First-principles data

Si-Si bond oxidation of SiF3-Si(SiH3)2GeH3 (SiGe cluster model) by HO2⁻ in aqueous solution, microsolvated by 3 additional H2O, c(etchant) = 1 mol/L, oxidation in multiple steps
functional: ωB97M-V/SMD//B3LYP-D4
remark: this method missed its lab check
electronic energy of the reactant complex relative to the isolated reactants: -35.8 kJ mol⁻¹
electronic energy of the adduct intermediate relative to the separated reactants: -126.2 kJ mol⁻¹
electronic energy of the second transition state relative to the separated reactants, Si-O forms, Si-Si breaks, O-O breaks and H transfer: -82.5 kJ mol⁻¹
electronic energy ΔE of the product complex referenced to the free reactants: -651.9 kJ mol⁻¹

breaking of the Al-N bond in a cluster model of AlN, Al(NH2)2(NH3)-NHAl(NH2)2(NH3), on reaction with H3PO4 in the aqueous phase, pathway with the entering group first bound to the metal, at 1 M etchant with 3 more explicit waters
functional: ωB97M-V/SMD//B3LYP-D4
remark: this method missed its lab check; includes the metal's uptake of water; the metal may hold too few waters; forms with a further bridge, which can be much lower, were left out
electronic energy of the reactant complex relative to the isolated reactants: -458.2 kJ mol⁻¹
electronic energy of the first saddle point (Al–O bond formation) measured from the separated reactants: -444.8 kJ mol⁻¹
relative electronic energy of the intermediate with the bond uncleaved and a new ligand other than water at the metal center (separated reactants = 0): -507.7 kJ mol⁻¹
electronic energy of the second saddle point (Al-N breaking) relative to the separated-reactant asymptote: -443.0 kJ mol⁻¹
electronic energy ΔE of the product complex referenced to the free reactants: -543.3 kJ mol⁻¹

wet-etch step in which aqueous OH⁻ breaks the Ge-Si bond of the SiGe cluster model Ge(SiH3)(OH)2-SiH3, 2 extra explicit H2O, [etchant] = 1 M, associative pathway
functional: ωB97M-V/SMD//B3LYP-D4
remark: this method missed its lab check
electronic energy of the reactant complex relative to the isolated reactants: -55.5 kJ mol⁻¹
ΔE_elec of TS1 (Ge–O formation, H transfer) vs. separated reactants: -31.9 kJ mol⁻¹
electronic energy of the first intermediate (adduct) relative to the separated reactants: -54.1 kJ mol⁻¹
electronic energy of the second saddle point (Ge-Si breaking) relative to the separated-reactant asymptote: -6.0 kJ mol⁻¹
electronic energy of IM2 (bond cleaved, new group attached to the centre) with respect to the isolated reactants: -3.7 kJ mol⁻¹
electronic energy of the third transition state (hydrogen transfer) with respect to the separated reactants: 19.9 kJ mol⁻¹

Si–H bond of SiH(GeH3)2–H, a SiGe cluster model, cleaved by HF2⁻ with NH4⁺ in water, associative mechanism, 3 additional explicit waters, preformed etchant complex at 1 mol/L
functional: ωB97M-V/SMD//B3LYP-D4
remark: this method missed its lab check
electronic energy of the reactant complex relative to the isolated reactants: -25.4 kJ mol⁻¹
electronic energy ΔE of transition state 1 (2 hydrogen transfers and Si–F bond formation) referenced to the free reactants: 19.0 kJ mol⁻¹
electronic energy of the adduct intermediate relative to the separated reactants: 6.1 kJ mol⁻¹
electronic energy of the second transition state (Si–H bond breaking with hydrogen transfer) with respect to the isolated reactants: 35.8 kJ mol⁻¹
electronic energy ΔE of the product complex referenced to the free reactants: -81.8 kJ mol⁻¹